DFT results

LaPt2InSi (lanthanum platinum indium silicide) in P4/nmm by r²SCAN -> bulk modulus 129 GPa
SrAcNiO4 (strontium actinium nickel oxide) in I4mm by r2SCAN+U -> energy of formation -2.64 eV/atom